FeCo7 in P-6m2, Al substituting for Co (site 3 of 4), 14.3% Al / TM / density of states within about 0.4 eV of the Fermi level 0.933 states/eV per atom / spin polarisation near the Fermi level -58.35 % / net spin moment of the cell 12.16 μB / largest spin moment on one atom 2.607 μB
CaLaPd2As2 in P-3m1, neutral Ca vacancy, 24-atom cell / HSE06 / density of states within about 0.4 eV of the Fermi level 0.336 states/eV per atom
HfPt4In in P21/m / HSE12 / density of states within about 0.4 eV of the Fermi level 0.214 states/eV per atom
Nb2CuZn3 in P63/mmc, hexagonal, Li replacing Zn (Li_Zn), site fraction 1/18 / GGA-PBEsol / density of states within about 0.4 eV of the Fermi level 0.867 states/eV per atom